Al₂ScSn (P4/mmm) by WC+SOC (remark: doubtful) → average Fermi velocity 5.684 10⁵ m/s
Sr₂LiO₂Br (R3̄m) by SevenNet-l3i5 (machine-learned potential) (remark: without LO-TO splitting) → highest optical phonon frequency at Γ 825 1/cm
MnCoPtNi (Pmmm), +1.5% equibiaxial strain in (001) by WC → DOS within ~0.2 eV of EF 1.218 states/eV per atom, average Fermi velocity 2.709 10⁵ m/s, spin polarization near EF -23.76 %, maximum local spin moment 3.316 Bohr magnetons
LaScGa₂ (P4/mmm) by HSE06 hybrid DFT → DOS within ~0.2 eV of EF 0.442 states/eV per atom, average Fermi velocity 5.129 10⁵ m/s
Mn₃Ge (I4/mmm), +1% equibiaxial strain in (100), other strain components zero by DFT-LDA (remark: not the ground state) → DOS within ~0.2 eV of EF 1.059 states/eV per atom, average Fermi velocity 2.157 10⁵ m/s, spin polarization near EF 6.15 %, maximum local spin moment 1.541 Bohr magnetons [experiment: unstrained Mn3Ge (D0_22, I4/mmm): ordered moment 3.3 μB (for Mn, 298 K, composition Mn3.4Ge, site I, alternative solution)]
Hg₄ZnSeTe₄ (R3m) by N12 (remark: without LO-TO splitting) → highest optical phonon frequency at Γ 176 1/cm
Y₂ScInO (P4/mmm) by DFT (PBEsol) → ab-plane ρ × λ 13.81 10⁻¹⁶ Ω m², ρλ along the c-axis 14.80 10⁻¹⁶ Ω m², ν (Hill average) 0.252, polycrystalline P-wave velocity 5.329 km s⁻¹, S-wave velocity of the polycrystalline material 3.070 km s⁻¹, Debye temperature (elastic) 375.4 K
Cs₂MoOF₅ (I4mm), -2.4% equibiaxial strain in (001) by HSE06 hybrid DFT (remark: without LO-TO splitting) → highest optical phonon frequency at Γ 987 1/cm